DFT results

formula & theory & Δz of F from the topmost clean-surface atoms (positive outward) [angstrom] & shift of F from its lattice site [angstrom] & nearest F–Pt separation [angstrom] & Bader charge on F [e] & maximum host-atom displacement [angstrom] \\
\hline
one F atom filling a monovacancy 2.3 Å beneath the Pt(111) surface & rev-vdW-DF2 & -2.45 & 0.15 & 2.66 & -0.64 & 0.11 \\